Within r2SCAN, LaAuBi in F-43m is found to have an E_f of -0.9 eV per atom.